Calculated properties

With PBEsol+SOC, we obtain for IrRhCoAl3 in P4mm an average DOS within approximately ±0.2 eV of the Fermi level of 0.292 states/eV per atom, a highest spin magnetic moment among all atomic sites of 0.295 Bohr magnetons and a largest absolute orbital contribution to an atom's magnetic moment of 0.011 Bohr magnetons.